Compound & Space group & System & Theory & Remark & Result \\
\hline
LuPt2Si(1 0 1) surface & Pnma & - & DFT-r2SCAN & - & surface energy 1.57 J/m2 \\
Cu2GeSe2S & Imm2 & - & r²SCAN+rVV10 & - & elongation of the equilibrium shape 1.098; flatness of the equilibrium shape 1.09; share of the equilibrium shape on its main form of face 48 %; mean surface energy of the equilibrium shape 0.48 J/m²; formation energy of a 5 nm particle -0.224 eV per atom; sphericity of the equilibrium shape 0.88 \\
Th(SeO3)(SeO4) & P21/c & - & G0W0 from r²SCAN, before the exciton & - & calculated band gap by G0W0, before the exciton 7.37 eV \\
Ag16Sn7WTe8S16 & Fmm2 & (111) surface & DFT-r2SCAN & may be polar & surface energy 0.32 J/m2 \\
orthorhombic LuFeO3(1 2 1) surface & - & - & DFT-r2SCAN & on (121), next to Fe and O & barrier to splitting adsorbed H2 in r2SCAN 0.77 eV; barrier to splitting gaseous H2 in r2SCAN 0.55 eV; transition-state energy for splitting H2 in r2SCAN 0.55 eV \\
Ta2Mo2C3 & C2/m & Mn at infinite dilution & DFT-r2SCAN & - & heat of solution of Mn 0.30 eV; heat of solution of Mn at saturation 0.33 eV; change of volume by one atom of Mn -0.8 Å³ \\
Ta3MnFe8 & P3m1 & - & DFT-r2SCAN & - & density 10.92 g/cm³; energy above competing phases 14 meV/atom; cohesive energy 5.46 eV/atom; states at Fermi level 0.59 per eV per atom \\
La2TaN3 & Immm & - & DFT-r2SCAN & - & magnetic moment 0.00 μB/atom \\
HfRe2(11-20) surface & P63/mmc & - & DFT-r2SCAN & - & work function 4.37 eV \\
Sc2SnSe4 & Fd-3m & - & DFT-HSE06 & - & calculated least direct gap 1.35 eV; calculated band gap with spin-orbit coupling 1.13 eV \\
SrAg4Ga2 & Cmmm & - & r²SCAN+rVV10 & - & calculated band gap 0.00 eV \\
KCu2S3 & P21/c & - & HSEsol & - & volume 22.6 Å³/atom \\